Simulation summary

We ran r²SCAN+rVV10 on Hf(HPO3)2 (space group P21/c, monoclinic) and found that its magnetic moment is 0.00 μB per atom.
When rhombohedral yttrium oxide chloride is calculated with r²SCAN+rVV10, the magnetic moment is 0.00 μB per atom.